HSE06@PBE run on Ba2LaTaO6 (C2/m), (010) surface, 9.1 Å film finished: electron affinity = 2.58 eV
PBEsol run on MoRu (P-6m2), niobium on the molybdenum site, on 1 of 18 sublattice sites finished: density of states within about 0.4 eV of the Fermi level = 0.958 states/eV per atom
RPBE run on GeSbScTe4 (R3m), two-dimensional crystal, number of layers: 2 (remark: doubtful) finished: electron affinity = 4.24 eV
LDA run on GeO3Ti, two-dimensional crystal finished: electron affinity = 4.21 eV
PBE run on HfO8Ti2Zr (C222) (remark: doubtful: the cell and its end members may not have kept one structure) finished: energy of mixing from HfTiO4 and ZrTiO4 in the I-4m2 structure = 0.598 meV/atom
MS2 run on CuPt-ordered In0.5Ga0.5As (R3m), neutral arsenic antisite on the gallium site, 28-atom cell, chemical potentials of the pure elements (remark: doubtful: it includes the strain energy of another functional's geometry) finished: defect formation energy = 1.87 eV
PBEsol run on AlGaInP3 (P3m1), zinc on the aluminum site (site 1 of 2), on 1 of 6 sublattice sites finished: substitution energy = 1.22 eV
rev-vdW-DF2 run on B32 GaLi finished: density of states within about 0.4 eV of the Fermi level = 0.195 states/eV per atom
rSCAN run on ordered Hf0.5Zr0.5N (P-3m1), tantalum on the hafnium site (site 1 of 2), doped with 16.7% tantalum finished: density of states within about 0.4 eV of the Fermi level = 0.320 states/eV per atom
PBE+D3(BJ) run on Br2I2InLi (P2/m), zinc on the indium site, on 1 of 4 sublattice sites finished: calculated widest gap near the Fermi level = 1.309 eV, calculated gap between filled and empty levels = 0.000 eV
r2SCAN run on R8 Sn, (11-20) face, 7.0 Å slab, dangling bonds saturated with H finished: ionization potential = 4.87 eV
PBEsol run on Mo2W (Fmmm) finished: lattice constant a = 3.135 Å, lattice constant b = 4.443 Å, lattice constant c = 13.29 Å, density = 13.49 g/cm³, mean distance to the nearest neighbour = 2.709 Å, shortest distance between two atoms = 2.704 Å
SevenNet-l3i5+D3(BJ) (machine-learned potential) run on LaO8Si2Ta (I-4m2), neutral vacant oxygen site (site 1 of 2), 36-atom cell, chemical potentials of the pure elements finished: defect formation energy = 5.32 eV
PBEsol run on zinc blende InN, manganese on the indium site, on 1 of 16 sublattice sites finished: lattice constant a = 4.958 Å, mean distance from the doped site to its 4 nearest neighbours = 1.937 Å, change in volume per atom = -1.842 %
LDA run on antiperovskite AuCa3N finished: density of states within about 0.4 eV of the Fermi level = 0.514 states/eV per atom
r2SCAN run on Co3Ir2 (Immm), (001) face, 12.9-Å-thick slab finished: net moment = 1.42 μB per atom
PBE run on C4NbTaTi2 (P2/m), neutral vacant titanium site (site 2 of 2), supercell of 32 atoms finished: mean outward shift of the defect site's first shell of neighbours = 0.054 Å, largest shift of a host atom = 0.105 Å
r2SCAN run on Br3CuRb (Pbcn), (010) face, 6.1-Å-thick slab (remark: not the ground state) finished: ionization potential = 5.32 eV
r2SCAN run on AlAuTe2 (P3m1), (11-20) face, 6.6-Å-thick slab finished: electron affinity = 4.71 eV
MACE-MPA-0 (machine-learned potential) run on Al4CuRu (I422) finished: elastic constant C44 = 60.70 GPa, Poisson's ratio (Hill average) = 0.297
LDA run on CoNiSi2 (Pmm2), (110) face, 8.6-Å-thick slab (remark: doubtful: it includes the strain energy of another functional's geometry) finished: surface energy = 1.64 J/m²
PBEsol run on As3Ga2In2P (R3m), neutral arsenic self-interstitial, supercell of 32 atoms (remark: doubtful) finished: net spin moment of the cell = 0.187 μB, largest spin moment on one atom = 0.027 μB
PBEsol run on ordered Hf0.5Zr0.5Se2 (I-4m2), (100) face, 5.3-Å-thick slab finished: electron affinity = 5.04 eV
PBEsol run on Ge3C (P-4m2), P substituting for C, 1 in 8 finished: density of states within about 0.4 eV of the Fermi level = 0.150 states/eV per atom
PBE run on SnSi4C3Ge2 (P3m1), neutral Ge vacancy (3-fold site), 30-atom cell finished: density of states within about 0.4 eV of the Fermi level = 0.148 states/eV per atom
PET-OMAD-S (machine-learned potential) run on CdZn2S2Se (Imm2), (100) surface, 3.9 Å film finished: surface energy = 0.35 J/m²
PBEsol run on CoNi (R-3m), (10-10) surface, 4.9 Å film finished: work function = 4.76 eV
optB88-vdW run on L10 IrV, neutral interstitial boron, biaxially strained by +0.75% in the (001) plane, supercell of 32 atoms, iridium-rich (remark: doubtful: it includes the strain energy of another functional's geometry) finished: defect formation energy = 0.64 eV
optB88-vdW run on CN2Nb3 (Immm), (010) face, 8.8-Å-thick slab finished: density of states within about 0.2 eV of the Fermi level = 0.503 states/eV per atom
r2SCAN run on full-Heusler Co2MnSi, mercury on the silicon site, on 1 of 8 sublattice sites (remark: doubtful: it includes the strain energy of another functional's geometry) finished: substitution energy = 3.83 eV
PBEsol run on Au2Pd (I4/mmm), (001) face, 18.1-Å-thick slab finished: surface energy = 1.31 J/m²
rVV10 run on ferroelectric LiO3Ta, (11-20) face, 10.3-Å-thick slab finished: calculated band gap = 3.47 eV [measured: bulk LiO3Ta (R3c): band gap = 4.7 eV]